Calculated properties

Calculations on Ag2PbGeO4 (space group No. 23) with mBEEF yield a median energy of the optical transitions of 5.452 eV.
With HLE17, we obtain for Ga3In3N5As (space group No. 156) a computed band gap of 0.0 eV.